## hydroxyl-covered monoclinic HfO2(001) with a bridging OH density of 7.6 × 10¹⁴ cm⁻², surface O atom (bonded to 2 Hf, and to B of the adsorbate; accepting an H bond from O; 0.1 Å below the adsorbate-free surface's top heavy atom) beside intact adsorbed BF3, adsorption density 0.95 nm⁻²
HSE06 ΔSCF on r2SCAN+rVV10 geometries results
remark: its lab check passed, but had no case like this
core-level O 1s binding energy (from the vacuum level of the adsorbate-free surface, calibrated to one measured line): 536.41 eV
core-level O 1s binding-energy shift (relative to the substrate's own line): 1.10 eV

## Si2H6* → SiH3SiH2* + H* step on Si-terminated t-MoSi2(112) at a (CH3)3CN precoverage of 2.4 nm⁻², 1.65 nm² surface supercell
rev-vdW-DF2 results
remark: not checked against measurements
reaction energy (each species adsorbed separately): -0.79 eV

## diamond-cubic germanium, defect pair of substitutional Bi and substitutional C, total spin moment of 1 μB in the 0 charge state and 0 μB in the -1 charge state
HSE06 results
remark: such values missed their lab check
relaxation energy (charge 0, from the geometry of charge -1): 0.15 eV
Huang Rhys factor (charge 0, from the geometry of charge -1): 8.4
effective phonon energy (charge 0, along the 0/-1 configuration coordinate): 18 meV
relaxation energy (charge -1, from the geometry of charge 0): 0.11 eV
Huang Rhys factor (charge -1, from the geometry of charge 0): 6.6
effective phonon energy (charge -1, along the 0/-1 configuration coordinate): 16 meV

## Si(100)-(2×1), with one NH2 and one H on each dimer, and every NH2 on the same side of the row, etch step (*Si)2(*SiH)Si(NH2) + HBr(g) → (*Si)2SiBr(NH2) + *SiH2 (HBr breaking the Si-Si dimer bond), 1.18 nm² cell
transition-state theory on HSE06-D3(BJ)//r2SCAN+rVV10 with a ωB97M-V cluster correction results
remark: r2SCAN+rVV10 missed its lab check on barriers; a higher saddle may lie on the way; a proton is already shared or passed in the adsorbed state
log10 of the rate constant of crossing the barrier in s⁻¹ (from the adsorbed state, 25 °C): -11.5
log10 of the rate constant of crossing the barrier in s⁻¹ (from the adsorbed state, 250 °C): -0.7
log10 of the rate constant of crossing the barrier in s⁻¹ (from the adsorbed state, 600 °C): 5.3

## gaseous MoF5(SMe), name: pentafluoro(methanethiolato)molybdenum
G0W0@ωB97X-D3(BJ)//ωB97X-D3(BJ) results
remark: not checked against measurements
binding energy of occupied level 1 (counted from the highest, with levels of like energy grouped): 10.7 eV
binding energy of occupied level 2 (counted from the highest, with levels of like energy grouped): 11.5 eV
binding energy of occupied level 3 (counted from the highest, with levels of like energy grouped): 13.8 eV
binding energy of occupied level 4 (counted from the highest, with levels of like energy grouped): 14.1 eV
binding energy of occupied level 5 (counted from the highest, with levels of like energy grouped): 14.4 eV
binding energy of occupied level 6 (counted from the highest, with levels of like energy grouped): 14.6 eV

## adsorbate-free Au(111) surface, ordered monolayer of the sulfonic acid C18H38O3S (R-SO3H → RSO3* + ½ H2, R = octadecyl), grafting density 3.43 molecules/nm², 1 per simulation cell
rev-vdW-DF2 results
remark: this kind of calculation missed its lab check; without the herringbone reconstruction
monolayer thickness (from the uncoated surface's top atom to the molecules', not counting H): 17.5 Å

## missing Si atom close to the HfSiO4/Si(001) heterointerface, in Si, 3.1 Å from interface 1 (upper Si(001) face in contact with HfSiO4), site coordinated by 4 Si
HISS results
remark: one site in one model; shallow levels aren't counted; includes a wider rearrangement of the stack; the defect moves or rebonds away from this site
stable charge across the gap of Si: 0.00 e

## free-standing TiO2(110) thin film (rutile, P42/mnm, 6 cation layers), 2×1 cell, bare, 2 Nd on Ti sites and 1 O vacancy per 38 Å² cell, dopants in the outermost cation layer
r2SCAN on r2SCAN+rVV10 geometries results
remark: the same calculation in r2SCAN+rVV10 missed its lab check
segregation energy from the film's middle (negative if favorable): -0.234 eV per Nd

## bare wurtzite ZnO(10-10), ordered monolayer of the alcohol C4H10O (R-OH → RO* + H*, R = butyl, H* on a surface anion), grafting density 2.98 molecules/nm², 1 per simulation cell
rev-vdW-DF2 results
number of gauche bonds in the tails: 0 per cell
mean number of bonds to the surface: 1 per molecule
bond length from the molecule's O to the surface's Zn: 1.94 Å

## orthorhombic NiSi (nickel monosilicide) in Pnma, (100) slab, MnP-type structure (b < a < c), 15.3 Å slab relaxed in a 1×1 cell, cleaved between atomic planes 0.73 Å apart, Si-terminated on both sides, outermost Si atom
r2SCAN results
remark: may depend on the slab's thickness
outward displacement from the bulk site: -0.09 Å
lateral displacement from the bulk site: 0.04 Å
Bader charge: 0.43 e
shortest Si-Ni distance: 2.277 Å

## Co diffusion along the Σ19 (331)[1-10] symmetric tilt grain boundary in fcc Cu
PBEsol results
remark: the same calculation in r2SCAN missed its lab check
migration barrier of the pair of substitutional Co and a vacancy on Cu sites (along [1-10]): 0.47 eV
migration barrier of the pair of substitutional Co and a vacancy on Cu sites (along [11-6]): 0.51 eV
migration barrier of the Co interstitial or interstitialcy (along [1-10]): 0.57 eV
migration barrier of the Co interstitial or interstitialcy (along [11-6]): 0.64 eV

## N-terminated ε-TaN(10-11) surface with one N atom of its top plane replaced by Zr, Zr does not stay on-site when relaxed
r2SCAN+rVV10 on rescaled rev-vdW-DF2 geometries results
remark: the same calculation in rev-vdW-DF2 missed its lab check on pure metals; reference state: metastable, as a structure with a displaced host atom lies over 1 eV lower
segregation energy (from the like site 4.8 Å deep, negative if this site is favored): -8.56 eV

## breaking of the silicon-silicon bond in SiH(SiH3)2-SiH3 (a molecular model of silicon) by the F⁻ ion in water, microsolvated by 4 extra waters, 1 mol/L etchant, associative route
ωB97M-V/SMD//B3LYP-D4 results
remark: this method missed its lab check; no saddle was found, so a constrained structure stands in for it
Gibbs energy of the second transition state relative to the separated reactants (Si-Si breaks, 25 °C): 102.2 kJ/mol
Gibbs energy of the third transition state relative to the separated reactants (Si-O forms, 25 °C): 104.8 kJ/mol

## P-3m1 hexagonal La2O3 (0001) film, free-standing, 6 cation layers, indexed on a 3.9 × 3.9 × 6.1 Å cell, 2×2 cell, bare, doped with 1 Si for La and 1 N for O per 53 Å² cell, dopants in the outermost cation layer
PBEsol on r2SCAN+rVV10 geometries results
remark: not checked against measurements; includes a lasting rearrangement of the host
solution energy (taking up α-cristobalite and NH3 and giving off hexagonal La2O3 and H2O): 1.422 eV per Si
change on doping in the vacuum-level step (face near the dopants minus far face): -0.44 eV

## amorphous In-Ga-Zn oxide (In:Ga:Zn = 5:1:6), Zn atom (bonded to 4 O; 3.44 Å from the defect) at an O vacancy with one H 2.4 Å away (charge -1; as H on metal; the missing O was bonded to 1 In and 2 Zn; the metals nearest to the vacant site are Zn at 1.5 Å, Zn at 1.6 Å, In at 2.4 Å, Zn at 2.8 Å and Zn at 2.9 Å)
r2SCAN results
remark: not checked against measurements; a learned potential made the glass; it may ionize in a larger cell; metals trap two of the electrons, and in HSE06 such forms are almost never as stable as charge +1; without the cell's charged background, about 0.2 eV higher per unit of positive charge; with the core hole its sign may differ
initial-state Zn 1s binding-energy shift (relative to its element's mean in the defect-free film): -0.18 eV
initial-state Zn 1s binding-energy shift (relative to the same atom without the defect): -0.14 eV

## hydroxylated (111)-oriented slab of bixbyite In2O3 with 3.4 bridged OH groups per nm², surface O atom (bonded to H and In, and to Hf of the adsorbate; 0.5 Å above the adsorbate-free surface's top heavy atom) beside reacted Hf(NEtMe)4 (turned into C12H33HfN4 (with H from the slab, on O)), adsorption density 0.56 nm⁻²
r2SCAN+rVV10 results
remark: other products may be lower
bond length O-H: 0.96 Å
bond length O-In: 2.21 Å
bond length O-Hf (to the adsorbate): 2.11 Å

## Al2O3 on the As-terminated In0.5Ga0.5As(001) surface, added As atom (bonded to 3 As at 2.46 to 2.48 Å; 8.1 Å into the In0.5Ga0.5As from the interface) at As on Ga's site with added H (charge +1; 8.8 Å into the In0.5Ga0.5As from the interface) in a stack
HSE06 ΔSCF results
remark: atoms' shifts narrowly missed their lab check; one small model of the interface; the alloy is an ordered stand-in
core-level As 3d binding-energy shift (relative to the mean line inside the In0.5Ga0.5As without the defect): 1.33 eV

## hydroxyl-covered monoclinic ZrO2(001) with a bridging OH density of 7.5 × 10¹⁴ cm⁻², Hf atom (in C7H12HfNO; bonded to O, N and 5 C, and to 3 O of the surface) of the adsorbed product of the step O-Hf(C5H5)(NMe2)2* + H2O → O-Hf(C5H5)(NMe2)(OH)* + HNMe2 (earlier: HfCp(NMe2)3 binds at O-H and loses NMe2 as HNMe2), adsorption density 0.93 nm⁻²
r2SCAN+rVV10 results
remark: the product may have lower forms
bond length Hf-O: 2.07 Å
bond length Hf-N: 2.20 Å
shortest bond length Hf-C: 2.54 Å
longest bond length Hf-C: 2.58 Å
shortest bond length Hf-O (to the surface): 2.11 Å
longest bond length Hf-O (to the surface): 2.26 Å

## amorphous SrTiO3, reaction Ti-O + NH3 → Ti-NH2 + H-O of one molecule with one Ti-O bond, at one 1.83 Å bond picked as typical, with the attacked Ti bonded to 5 O, and the leaving O to 2 Ti and 2 Sr at angles of 90°, 94° and 129° to the bond
PBE0-D3(BJ) on r2SCAN+rVV10 geometries results
remark: barely checked against measurements; a learned potential made the glass; other bonds change too; probably about 0.2 eV too low, to judge by coupled cluster on molecules; the search is unsure in glasses with a metal; the attacked bond doesn't fully break
transition-state energy (relative to the free gas and the empty glass): 1.67 eV

## 4H-silicon carbide, defect pair of an O-on-C substitution and antisite Si on the C sublattice, 4H polytype, charge +2, on the C site with 4 Si at 1.88 to 1.90 Å and the C site with 4 Si at 1.89 Å, atom: C with 4 Si at 1.83 to 1.94 Å, 3.2 Å from the defect
PBEsol ΔSCF on r2SCAN geometries results
remark: such values missed their lab check
core-level C 1s binding-energy shift (relative to the same site in the perfect crystal): 1.05 eV
core-level C 1s binding-energy shift (relative to the mean over C's sites in the perfect crystal): 1.08 eV

## a-InGaZnO (In:Ga:Zn = 2:1:2), O atom (bonded to 3 In and 1 Zn at 2.02 to 2.24 Å), sample 6, generated by quenching, no defect introduced
r2SCAN results
remark: such values missed their lab check; a learned potential made the glass
quadrupole coupling C_Q of ¹⁷O: 2.45 MHz
field-gradient asymmetry η: 0.31

## gaseous Se(OH)(OMe), name: hydroxo(methoxo)selenium
binary-encounter-Bethe (BEB) theory on G0W0 levels//ωB97X-D3(BJ) results
remark: not checked against measurements
electron-impact ionization rate coefficient (Maxwellian electrons, kT = 2 eV): 3.5e-16 m³/s
electron-impact ionization rate coefficient (Maxwellian electrons, kT = 3 eV): 2.5e-15 m³/s
electron-impact ionization rate coefficient (Maxwellian electrons, kT = 5 eV): 1.5e-14 m³/s
electron-impact ionization rate coefficient (Maxwellian electrons, kT = 10 eV): 7.5e-14 m³/s

## tetragonal Mo5Si3 (pentamolybdenum trisilicide) in I4/mcm, W5Si3-type, uniaxial tension along [110], other stress components relaxed
r2SCAN results
remark: not checked against measurements; approximate; only a few wavevectors were tested
true stress at the first instability (an elastic one): 25.5 GPa
engineering tensile strain at the first instability: 11.4 %

## Pca2₁ Hf0.25Zr0.75O2 with 6.25% Sc on cation sites, compensated by vacancies on 1.56% of O sites, zero stress, one Zr23Hf7Sc2O63 SQS supercell, coherent switching, oxygen moving across the cation planes, Pbcm pathway
r2SCAN+rVV10 results
remark: not checked against measurements
switching barrier: 139.8 meV per formula unit
energy of the reversed state relative to the start, with the dopants left in place: 1.6 meV per formula unit
spontaneous polarization (half the charge switched along c): 66.5 μC/cm²

## amorphous indium-zinc oxide (1:1 In:Zn), O atom (neighbours In at 2.04 Å (which has 5 O), In at 2.12 Å (5 O), In at 2.27 Å (6 O); 3.03 Å from the defect) at an O vacancy (charge +2; the missing O was bonded to 4 In; nearest metals In at 2.6 Å, In at 2.7 Å, In at 2.7 Å, In at 2.8 Å and Zn at 3.4 Å)
LAK on r2SCAN geometries results
remark: such values missed their lab check; a learned potential made the glass; includes a lasting rearrangement of the glass
quadrupole coupling C_Q of ¹⁷O: 3.07 MHz
field-gradient asymmetry η: 0.66

## amorphous Ga2O3, O atom (bonded to 3 Ga at 1.81 to 2.15 Å), defect-free, quenched sample 6
r2SCAN results
remark: such values missed their lab check; a learned potential made the glass
quadrupole coupling C_Q of ¹⁷O: 3.57 MHz
field-gradient asymmetry η: 0.76

## Ti2AlC in P63/mmc, MAX-phase structure, in shear on (10-10) along [-12-10], other stresses relaxed
PBEsol results
true shear stress (at 1.4% shear strain): 1.76 GPa
true shear stress (at 3.5% shear strain): 4.39 GPa
true shear stress (at 7% shear strain): 8.64 GPa
true shear stress (at 10.5% shear strain): 12.6 GPa
true shear stress (at 14% shear strain): 16.0 GPa
true shear stress (at 17.5% shear strain): 18.1 GPa

## o-phase Hf0.5Zr0.5O2 with W(001) top and bottom electrodes and 6.0 added O per nm², W atom (bonded to 1 C at 1.92 Å, 2 O at 2.00 to 2.15 Å and 5 W at 2.71 to 3.40 Å; bonded to the added C; 0.3 Å outside the electrode's outer plane that the polarization points towards) at C on O's site (in the electrode's outer plane that the polarization points towards) in a stack
r2SCAN results
remark: one small model of the interface; the stack has a lower, rebuilt form; atoms move off their sites
Bader charge of W (ground state): 1.16 e

## gaseous SbClBr2, name: dibromochloroantimony
binary-encounter-Bethe (BEB) theory on G0W0 levels//ωB97X-D3(BJ) results
remark: not checked against measurements
total electron-impact ionization cross section at 100 eV: 15.2 Å²
total electron-impact ionization cross section at 200 eV: 11.2 Å²
total electron-impact ionization cross section at 500 eV: 6.22 Å²
total electron-impact ionization cross section at 1000 eV: 3.68 Å²

## a free-standing (0001) film of 4 cation layers cut from hexagonal (P-3m1) La2O3, indexed on a 3.9 × 3.9 × 6.1 Å cell, 2×2 cell, with 3 HCl taken up on each face per 53 Å² cell
PBEsol on r2SCAN+rVV10 geometries results
remark: not checked against measurements; the film left that phase as it relaxed, and what it became depends on the search; the phase may yet survive in DFT; sensitive to the arrangement of H
magnitude of the difference between its faces' vacuum levels: 0.09 eV

## HF/HCl-driven Si-O bond-breaking step of Si(OH)2-O within the strained SiO2 model ring Si(OH)2O(SiH2O)2, in water, associative alternative to the most favorable pathway found, 1 M etchant as a preformed complex, 3 added explicit waters
LC-ωPBE-D3(BJ)/SMD//B3LYP-D4 results
remark: this method missed its lab check
Gibbs energy barrier at 25 °C (largest rise from the reactants or any minimum reached first): 66.6 kJ/mol

## vapor-phase exchange reaction of Ta(CH3)3Cl2 with SiH3N(CH3)2 yielding Ta(N(CH3)2)(CH3)2Cl2 and SiH3CH3
ωB97M-V//ωB97X-D3(BJ) results
remark: not checked against measurements
activation enthalpy at 298 K (from separated reactants, singlet path): 79.9 kJ/mol